Simulation summary

| Formula | Symmetry | Case | Method | Remark | Formation energy with Fermi level in mid gap [eV] |
|---|---|---|---|---|---|
| MgCdSi2P4 | I-4 | Si vacancy, site 2d at 0 0.5 0.75, in the growth that favours it most | r2SCAN with HSE06 band edges | further charges may be stable | 2.46 |